Calculated properties

Crystal; System; Theory; Remark; E_seg at the most stable site (reference: most stable site in bulk Al, negative = bound) [eV]
F-decorated Σ3(112)/[1-10] STGB in fcc-Al; 1.28 solute atoms per nm²; DFT (PBEsol); the same calculation in r2SCAN missed its lab check; -0.45